First-principles data

[DFT-r2SCAN] tetragonal CaYPd [I4mm]: average volume per atom = 27 Å³ per atom
[DFT-r2SCAN] orthorhombic Sr₂AuF₆ [Cmce]: average Bader volume per Sr atom = 16.4 Å^3, average Bader volume per Au atom = 20.2 Å^3, average Bader volume per F atom = 15.0 Å^3
[r²SCAN+rVV10] triclinic C₂₂H₁₈N₄O₆ [P1̄]: me* (DOS) = 2.5 mₑ, effective density of states in the conduction band at 300 K = 1e+20 cm⁻³, spacing of the two lowest CBs = 0.12 eV, hole mass = 5.7 mₑ, valence band DOS mass = 3.9 mₑ, valence band effective density of states Nv at 300 K = 1.9e+20 cm⁻³
[DFT-r2SCAN] monoclinic TiPd₂Au₂ [C2/m]: elastic constant C46 = -0.2 GPa
[DFT-r2SCAN] V2CS [R-3m]: net magnetic moment μ = 0.0 Bohr magnetons per atom
[DFT-r2SCAN] MgCu8Ga3 [P3m1]: plasma frequency ωp = 4.99 eV, Fermi velocity vF (rms) = 6.85 ×10⁵ m/s, ρ0 × λ = 14.9 ×10⁻¹⁶ Ω m², minimum plasma frequency = 3.94 eV, largest principal plasma frequency = 5.44 eV, resistivity–mean free path product along the best axis = 13.3 ×10⁻¹⁶ Ω m²
[DFT-r2SCAN] orthorhombic NbCuZnIn [Pmmm]: unscreened Drude ħω_p = 4.18 eV, minimum principal-axis bare plasma energy ħω_p,min = 3.96 eV, lowest bulk plasmon energy = 14.14 eV, solar absorptance at zero transmittance = 52 %, T_lum (film thickness 10 nm) = 32 %, hyperbolic spectral bandwidth Δ(ħω) = 0.00 eV
[DFT-HSE06] monoclinic Tl₂InPaCl₈ [P2/m]: computed minimum direct band gap = 1.97 eV, computed E_gap with SO coupling = 1.82 eV, computed min. direct gap (incl. SOC) = 1.84 eV
[DFT-r2SCAN] V5CrFe4 [P4/mmm]: ΔEf = -0.1 eV per atom
[r²SCAN + spin-orbit coupling] monoclinic BaAsS₂ [P2₁/c]: valence-band spin splitting Δv = 0.00 meV, spin-splitting parameter α of the valence band = 0.00 eV Å, conduction-electron spin splitting = 0.00 meV, conduction band spin splitting parameter αc = 0.00 eV Å
[r²SCAN+rVV10] triclinic C₁₁H₁₀Cl₂CuIN₂S₂ [P1̄]: me* (DOS) = 15 mₑ, effective density of states in the conduction band at 300 K = 1.5e+21 cm⁻³, spacing of the two lowest CBs = 0.00 eV, valence band DOS mass = 17 mₑ, valence band effective density of states Nv at 300 K = 1.7e+21 cm⁻³, E(VB) − E(VB−1) = 0.07 eV
[DFT-r2SCAN] Li4Np3TiS8 [R-3m]: size of the spin moment per neptunium atom with spin-orbit interaction included = 3.38 Bohr magnetons, size of the spin moment per titanium atom with spin-orbit interaction included = 1.07 Bohr magnetons, total spin magnetic moment with spin-orbit coupling = 12.61 μB per formula unit
[r²SCAN+U] tetragonal ZnFe₂F₆ [P4₂/mnm]: bulk modulus = 113 GPa
[DFT-r2SCAN] tetragonal BaNiGe₃ [I4mm]: interband contribution to ε2 at 3 eV = 17, interband contribution to ε2 at 5 eV = 9.4
[DFT-r2SCAN] tetragonal TaV₅Sn₂ [P4̄m2]: maximum sphere-projected spin moment = 1.31 Bohr magnetons, avg. spin splitting (VBM − 1 eV to VBM) = 0.026 eV, avg. spin splitting (CBM to CBM + 1 eV) = 0.036 eV, highest degree of spin polarisation of an electric current = 6 %, energy by which the best altermagnetic configuration is favored over the best non-altermagnetic one = -6.2 meV per magnetic atom
[DFT-r2SCAN] monoclinic Pt₈Ge₂B [C2/m]: n(Pt 5d) per atom summed over filled states = 9.0, occupied Pt 5d band center relative to the Fermi level = -3.51 eV, n(Ge 4s) per atom summed over filled states = 1.4, occupied Ge 4s band center relative to the Fermi level = -10.02 eV, n(Ge 4p) per atom summed over filled states = 2.7, occupied Ge 4p band center relative to the Fermi level = -5.28 eV
[DFT-r2SCAN] monoclinic Y₄Sc₂C₃S₃ [C2/c]: mean net atomic charge of Y from Bader analysis = 1.88 e, mean net atomic charge of Sc from Bader analysis = 1.78 e, mean net atomic charge of C from Bader analysis = -2.25 e, mean net atomic charge of S from Bader analysis = -1.44 e
[DFT-r2SCAN] Ca2Si8PoO20 [I422]: computed minimum direct band gap = 5.40 eV, computed E_gap with SO coupling = 4.12 eV
[r²SCAN+rVV10] tetragonal Nd₂Bi [I4/mmm]: interband contribution to ε2 at 0.5 eV = 34, interband contribution to ε2 at 0.75 eV = 24, interband contribution to ε2 at 1 eV = 23, interband contribution to ε2 at 1.25 eV = 16, interband contribution to ε2 at 1.5 eV = 15, interband contribution to ε2 at 2 eV = 12
[r²SCAN+U] monoclinic BaMo₂O₃(PO₄)(P₂O₇) [Cc]: net magnetic moment μ = 0.1 Bohr magnetons per atom
[r²SCAN+rVV10] orthorhombic BaRhBiSb [Cmcm]: ΔEf = -0.8 eV per atom
[DFT-r2SCAN] orthorhombic Cu₂PdTe₄ [Imma]: hyperbolic spectral bandwidth Δ(ħω) = 0.00 eV, average interband ε₂ between 800 and 2500 nm = 38
[DFT-r2SCAN] orthorhombic La₂Ru₄IrB₄ [Fmmm]: bulk resistivity times mean free path along the axis where the product is largest = 19.8 ×10⁻¹⁶ Ω m²
[DFT-r2SCAN] hexagonal Sr₅InGa₅ [P6̄m2]: elastic constant C11 = 61.2 GPa, elastic constant C12 = 19.3 GPa, elastic constant C13 = 24.9 GPa, elastic constant C33 = 69.5 GPa, elastic constant C44 = 20.1 GPa
[r²SCAN+rVV10] rhombohedral Cs₅PtBi₂ [R3̄m]: average volume per atom = 44 Å³ per atom
[DFT-r2SCAN] rhombohedral Fe₃Co₄ [R3̄m]: bulk resistivity times mean free path along the axis where the product is largest = 9.53 ×10⁻¹⁶ Ω m², spin polarization P of the electric current = 71 %
[DFT-r2SCAN] Cu3AlTe4 [P-43m]: Cu–Te nearest-neighbor distance = 2.58 Å, Al–Te nearest-neighbor distance = 2.68 Å
[r²SCAN+rVV10 shifted to the HSE06 gap] trigonal HgO [P3₂21]: refractive index extrapolated to infinite wavelength = 2.35, high-frequency dielectric constant ε∞ = 5.53, RI at 589 nm = 2.48, optical birefringence (λ → ∞) = 0.146, double refraction for 589 nm light = 0.156, energy at which direct absorption first reaches 1 per micrometre = 2.74 eV [experimental value: HgO (montroydite, Pnma): size of the birefringence 0.28 (at 671 nm, greatest minus least index, Li light); HgO (phase not stated): refractive index 2.37 (at 589 nm, lower of two listed values)]
[DFT-r2SCAN] orthorhombic Ni₄Pd₅ [Immm]: fractional change in magnetic moment per fractional change in volume = 0.45, incompressibility K = 178 GPa
[DFT-r2SCAN] rhombohedral V₂Pd₂C [R3̄m]: reflectance at a wavelength of 450 nm = 60 %, reflectance at a wavelength of 550 nm = 62 %, reflectance at a wavelength of 633 nm = 61 %, reflectance at a wavelength of 650 nm = 60 %
[r²SCAN+rVV10] monoclinic Na₂ThGeSe₄ [P2/m]: ΔEf = -1.3 eV per atom
[r²SCAN shifted to the HSE06 gap] tetragonal SiO₂ [I4̄2d]: refractive index extrapolated to infinite wavelength = 1.45, high-frequency dielectric constant ε∞ = 2.11, RI at 589 nm = 1.46, optical birefringence (λ → ∞) = 0.005, double refraction for 589 nm light = 0.005, Abbe's number = 91 [experimental value: SiO2 (amorphous): refractive index 1.46 (infrared), electronic permittivity 2.098 (extrapolated from visible refractive index, refractive index dispersion); SiO2 (phase not stated): size of the birefringence 0.009]